DFT results

Q: What does rev-vdW-DF2 give for CeOI2 (space group R3m)?
A: The bulk modulus is 39 GPa.

Task: estimate the DFT (r2SCAN) result for Fe4CoRh (space group F-43m).
Answer: bulk modulus 178 GPa

Q: What does MACE-MPA-0 (machine-learned potential) give for ordered CdS0.25Se0.75 (space group Pmm2)?
A: The bulk modulus is 41 GPa.

Task: estimate the PET-OMAD-S (machine-learned potential) result for PdCu2Sn4 (space group C2/m).
Answer: bulk modulus 85 GPa

Task: estimate the DFT-PBEsol result for Cs2Ca2H2Cl3F (space group Cmcm).
Answer: bulk modulus 29 GPa

Task: estimate the MACE-MPA-0 (machine-learned potential) result for FeCo2Ni9 (space group P4/mmm) (at 4 GPa).
Answer: bulk modulus 240 GPa

Q: What does PET-OMat-S+D3(BJ) (machine-learned potential) give for Li7VO6 (space group R3)?
A: The bulk modulus is 106 GPa.

Q: What does r²SCAN+rVV10 give for Fe4PtPdNi2 (space group Cmmm)?
A: The bulk modulus is 201 GPa.